First-principles data

Within HSE06 hybrid DFT, CuCrTe4 (P2/m) is found to have a computed energy gap of 0.00 eV.

U2N2Se (P-3m1) was studied in HSE06 hybrid DFT, where its computed energy gap equals 1.10 eV.

MgZr4Te8 (C2/m) was studied in HSE06 hybrid DFT, where its computed energy gap equals 0.00 eV.

Within HSE06 hybrid DFT, BaNiSe2 (P4/nmm) is found to have a computed energy gap of 0.36 eV.

Within HSE06 hybrid DFT, Al2BiSb (I-42d) is found to have a computed energy gap of 1.27 eV.

Within HSE06 hybrid DFT, Er2ScIn3Te6 (C2/m) (remark: 4f levels left out) is found to have a computed energy gap of 0.00 eV.

Li4IrCuGe2 (P-4m2) was studied in r2SCAN meta-GGA, where its computed energy gap equals 0.00 eV.

Na2AgPdO4 (P2/m) was studied in HSE06 hybrid DFT, where its computed energy gap equals 1.85 eV.

Within r2SCAN meta-GGA, PuGa2 (P6/mmm) is found to have a computed energy gap of 0.00 eV.

Within HSE06 hybrid DFT, YBi2NiO6 (R3) is found to have a computed energy gap of 1.12 eV.

Sr2Pb2GdCu3O8 (P4/mmm) was studied in HSE06 hybrid DFT, where its computed energy gap equals 2.24 eV.

Within r2SCAN meta-GGA, ScMg2Pd2 (C2/m) is found to have a computed energy gap of 0.00 eV.

V5O12 (P21/c) was studied in HSE06 hybrid DFT, where its computed energy gap equals 1.95 eV.

Within HSE06 hybrid DFT, LaSbO (C2/m) is found to have a computed energy gap of 0.00 eV.

ZnNiGeO4 (P4122) was studied in HSE06 hybrid DFT, where its computed energy gap equals 3.70 eV.

Within HSE06 hybrid DFT, BaAu2SnS4 (C2221) is found to have a computed energy gap of 1.48 eV.